Simulation summary

* SrNiIrZn (R3m, No. 160), 193Ir Mössbauer effect: r2SCAN Mössbauer quadrupole splitting of iridium 1.22 mm/s, Vzz(Ir) 7.89 ×10²¹ V/m², iridium electric field gradient (EFG) asymmetry parameter 0.00